Formula; System; Functional; Result
third intermediate in breaking the Si-O bond of the SiO2 model cluster SiF3-OSi(OH)3 with HF2⁻ ions in water; "2 further explicit waters, etchant at 1 mol/L, associative path; at this point: adduct"; ωB97M-V/SMD//B3LYP-D4; "Wiberg bond index of the Si–O bond to the leaving group 0.36; intrinsic atomic orbital partial charge on the central silicon atom 2.01 e; intrinsic atomic orbital (IAO) charge of the departing oxygen -0.86 e"
the third intermediate in the aqueous cleavage of the Si-O bond of Si(OH)F2-OSiH3 (a cluster model of SiO2) by water; "4 further explicit waters, in pure water, associative path; at this point: adduct"; ωB97M-V/SMD//B3LYP-D4; "Wiberg bond index of the Si–O bond to the leaving group 0.39; intrinsic atomic orbital partial charge on the central silicon atom 1.97 e; intrinsic atomic orbital (IAO) charge of the departing oxygen -0.87 e"
water-solvated Si(OH)3-OSi(NH2)3; reactant, before attack at the bond written as a dash; ωB97M-V/SMD//B3LYP-D4; "Wiberg bond index of the Si–O bond to the leaving group 0.72; intrinsic atomic orbital partial charge on the central silicon atom 1.95 e; intrinsic atomic orbital (IAO) charge of the departing oxygen -1.03 e; orbital energy of the HOMO -9.578 eV; LUMO energy (may be a diffuse state) 0.594 eV"
water-solvated SiH(CH3)2-OSiH3; reactant, before attack at the bond written as a dash; ωB97M-V/SMD//B3LYP-D4; "Wiberg bond index of the Si–O bond to the leaving group 0.71; intrinsic atomic orbital partial charge on the central silicon atom 1.42 e; intrinsic atomic orbital (IAO) charge of the departing oxygen -1.01 e; orbital energy of the HOMO -10.394 eV; LUMO energy (may be a diffuse state) 1.067 eV"